Simulation summary

Q: What does HSE give for hexagonal Sc4InAl [P-6m2, #187] ([0001]–[1-100] shear strain: +4.5%)?
A: The density of states within about 0.2 eV of the Fermi energy is 0.965 states/eV per atom, the strain energy E_s is 7.310 meV per atom and the stress in shear is 2.311 GPa.

Task: estimate the TM result for rhombohedral Ti2CoAl3 [R-3m, #166].
Answer: density of states within about 0.2 eV of the Fermi energy 0.951 states/eV per atom

Q: What does N12 give for tetragonal Cu3ZnGa2 [P4/mmm, #123]?
A: The density of states within about 0.2 eV of the Fermi energy is 0.225 states/eV per atom.

Task: estimate the optB86b-vdW result for tetragonal Nb8Cu [I4/mmm, #139].
Answer: density of states within about 0.2 eV of the Fermi energy 1.057 states/eV per atom

Q: What does LDA give for tetragonal LaPtIn3 [I4mm, #107]?
A: The density of states within about 0.2 eV of the Fermi energy is 0.506 states/eV per atom.

Task: estimate the GGA-PBEsol result for Nb2W2VC5 [P3m1].
Answer: density of states within about 0.2 eV of the Fermi energy 0.578 states/eV per atom, arithmetic mean of the Voigt and Reuss shear moduli 163.5 GPa, VRH-averaged elastic modulus E 421.3 GPa, C11 567.3 GPa, C12 209.4 GPa and C13 158.8 GPa

Task: estimate the optB88-vdW result for trigonal ZrTi3N2S2 [P3m1, #156].
Answer: density of states within about 0.2 eV of the Fermi energy 0.451 states/eV per atom

Task: estimate the LDA result for orthorhombic Nb2ZrC3 [Immm, #71].
Answer: density of states within about 0.2 eV of the Fermi energy 0.328 states/eV per atom

Q: What does r2SCAN+SOC give for SnGe7 [I-42m]?
A: The density of states within about 0.2 eV of the Fermi energy is 0.011 states/eV per atom.

Task: estimate the HSE result for tetragonal Hf4WCr [P4/mmm, #123].
Answer: density of states within about 0.2 eV of the Fermi energy 0.677 states/eV per atom, spin polarization near the Fermi level -15.78 % and largest atomic spin magnetic moment 3.643 Bohr magnetons

Task: estimate the r2SCAN+SOC result for rhombohedral NbB3 [R-3m, #166] (in the MoB3 lattice).
Answer: density of states within about 0.2 eV of the Fermi energy 0.374 states/eV per atom

Task: estimate the MS-PBEl result for tetragonal LaIr2B2C [I4/mmm, #139].
Answer: density of states within about 0.2 eV of the Fermi energy 0.386 states/eV per atom

Q: What does N12-SX give for cubic Zn3Cd [Pm-3m, #221]?
A: The density of states within about 0.2 eV of the Fermi energy is 0.296 states/eV per atom.

Task: estimate the MVS result for Na2SnSTe2 [P3m1] (on the lattice of Ag2SnSTe2).
Answer: density of states within about 0.2 eV of the Fermi energy 0.451 states/eV per atom

Q: What does GGA-PBEsol give for TaAu2Cu [P4/mmm]?
A: The density of states within about 0.2 eV of the Fermi energy is 0.496 states/eV per atom, the mean Fermi velocity ⟨v_F⟩ is 6.801 10⁵ m/s, the arithmetic mean of the Voigt and Reuss shear moduli is 55.35 GPa, the VRH-averaged elastic modulus E is 151.4 GPa, the C11 is 241.3 GPa and the C12 is 153.8 GPa.

Q: What does BEEF-vdW give for orthorhombic HfGa2 [Cmcm, #63]?
A: The density of states within about 0.2 eV of the Fermi energy is 0.539 states/eV per atom.